Simulation summary

[HSE06 ΔSCF on r²SCAN+rVV10 geometries] OH/H-terminated Ge(100)-(2×1) (one of each per dimer, all OH on the same side of the dimer row), surface O atom (bonded to Ge, and to Hf of the adsorbate; 0.1 Å above the adsorbate-free surface's top heavy atom) beside reacted Hf(NMe2)4 (turned into C8H26HfN4O (with H2O from the slab, on Ge and O)), adsorbate coverage of 0.78 per nm² (remark: its lab check passed, but had no case like this; other products may be lower): O 1s core ionization energy (relative to the vacuum level of the surface with no adsorbate, calibrated using one experimental peak) = 533.90 eV
[PBEsol ΔSCF on r²SCAN+rVV10 geometries] low-cristobalite SiO₂ (101) facet terminated by single silanols at 4.9/nm², surface O atom (bonded to Si, and to V of the adsorbate; 0.3 Å below the adsorbate-free surface's top heavy atom) beside the adsorbed product of the step O-V(NMe2)3* + H2O → O-V(NMe2)2(OH)* + HNMe2 (earlier: V(NMe2)4 binds at O-H and loses NMe2 as HNMe2), adsorbate coverage of 0.61 per nm² (remark: its lab check passed, but had no case like this; the product may have lower forms): O 1s core ionization energy (relative to the vacuum level of the surface with no adsorbate, calibrated using one experimental peak) = 536.71 eV, O 1s binding energy shift relative to the substrate peak = -1.23 eV
[HSE06 ΔSCF on r²SCAN+rVV10 geometries] AlN(101̄0) slab with each top Al terminated by a single OH and each top N by a single H, O atom (bonded to Mo; one of 2 alike) of intact adsorbed MoO2Cl2, adsorbate coverage of 1.08 per nm² (remark: its lab check passed, but had no case like this; the surface is metastable, as it has a lower form): O 1s core ionization energy (relative to the vacuum level of the surface with no adsorbate, calibrated using one experimental peak) = 535.83 eV
[PBEsol ΔSCF on r²SCAN+rVV10 geometries] surface-hydroxylated m-ZrO₂(1̄11) (4.5 OH_br/nm²), O atom (bonded to C; accepting an H bond from O) of intact adsorbed CoCp(CO)2, adsorbate coverage of 0.75 per nm² (remark: its lab check passed, but had no case like this): O 1s core ionization energy (relative to the vacuum level of the surface with no adsorbate, calibrated using one experimental peak) = 538.63 eV, O 1s binding energy shift relative to the substrate peak = 3.80 eV
[HSE06 ΔSCF on r²SCAN+rVV10 geometries] hydroxyl-covered wurtzite-type ZnO(0001) bearing 5.6 bridge-bonded OH groups per square nanometer, surface O atom (bonded to H and Zn, and to Ga of the adsorbate; 0.5 Å above the adsorbate-free surface's top heavy atom) beside the adsorbed product of the step O-GaMe2* + H2O → O-GaMe(OH)* + CH4 (earlier: GaMe3 binds at O-H and loses Me as CH4), adsorbate coverage of 0.92 per nm² (remark: its lab check passed, but had no case like this; the slab has an unscreened polarization field; the slab's own field lowers the top's lines by roughly 0.2 eV against the substrate's; the product may have lower forms): O 1s core ionization energy (relative to the vacuum level of the surface with no adsorbate, calibrated using one experimental peak) = 534.85 eV, O 1s binding energy shift relative to the substrate peak = 1.74 eV
[r²SCAN ΔSCF on r²SCAN+rVV10 geometries] bare Cu(100), O atom (bonded to N) of intact adsorbed NO, coverage 0.99 per nm²: O 1s BE (vs. E_F, one-point calibration to experiment) = 530.01 eV
[r²SCAN ΔSCF on r²SCAN+rVV10 geometries] La₂O₃(0001) (hexagonal, hydroxylated, 10.0 OH/nm²), surface O atom (bonded to 2 La, and to Zr of the adsorbate; 0.2 Å below the adsorbate-free surface's top heavy atom; one of 2 alike) beside the adsorbed product of the step O-H* + O-Zr(NEtMe)3* → (O)2Zr(NEtMe)2* + HNEtMe (earlier: Zr(NEtMe)4 binds at O-H and loses NEtMe as HNEtMe), adsorbate coverage of 0.83 per nm² (remark: its lab check passed, but had no case like this; one of several forms of this termination; the surface is metastable, as it has a lower form; the product may have lower forms; a little less sure, as it converged slowly): O 1s core ionization energy (relative to the vacuum level of the surface with no adsorbate, calibrated using one experimental peak) = 532.43 eV
[HSE06 ΔSCF on r²SCAN+rVV10 geometries] bare GaAs (110) substrate, O atom (in OH; bonded to H, and to Ga of the surface) of the adsorbed product of the step H2O → OH* + H* (H2O dissociates at a bond to H), adsorbate coverage of 0.74 per nm² (remark: its lab check passed, but had no case like this; the product may have lower forms): O 1s core ionization energy (relative to the vacuum level of the surface with no adsorbate, calibrated using one experimental peak) = 535.06 eV